Simulation summary

a-InGaZnO4 model prepared by cooling at 270 K/ps, O atom (of a hydroxyl; neighbours Zn at 2.08 Å (which has 5 O), Zn at 2.11 Å (4 O), In at 2.19 Å (5 O); H at 0.975 Å; 0.98 Å from the defect) at interstitial H (charge +1; as a hydroxyl; nearest metals Zn at 2.5 Å, Zn at 2.5 Å, In at 2.7 Å, Ga at 3.0 Å and Ga at 3.0 Å), spectrum broadened by 1 eV, photon energies calibrated using the experimental ZnO peak / LAK with a full core hole on r2SCAN geometries (remark: not checked against measurements; a learned potential made the glass) / X-ray absorption cross-section σ at O K-edge peak 1 of 3 1.46 Mb / O K-edge XANES peak height (absolute cross section, 2nd of 3 peaks) 1.02 Mb / O K-edge XANES peak cross-section (peak 3 of 3) 0.65 Mb